With r2SCAN meta-GGA, we obtain for Cd on Ga's site next to Si on Ga's site in wurtzite GaN in P63mc (charge 0, C1 symmetry, local vibrational mode: the 9th highest of 10 found about its light atoms, in a phonon gap) (remark: the defect has a further local mode, which wasn't calculated) a fraction of the mode's kinetic energy localized on the defect's Si atom of 0.43, a fraction of the mode's kinetic energy on one N atom 1.79 Å from the defect Si atom of 0.11, a KE(N)/KE(mode) for N at 1.78 Å from defect Si (higher ratio of 2 such atoms) of 0.09, a KE(N)/KE(mode) for N at 1.78 Å from defect Si (lower ratio of 2 such atoms) of 0.05, a fraction of the mode's kinetic energy on one N atom 1.73 Å from the defect Si atom of 0.03 and a vibration angle of the defect's Si atom with respect to the c-axis of 28 degrees.